cyclo[C(CH(CH3)2)CH2CH2CH(CH3)CHCH] adsorbed on Ru(10-15) by rev-vdW-DF2 → shortest bond from adsorbate C to surface Ru 2.14 Å, longest C-C bond length within the adsorbate 1.54 Å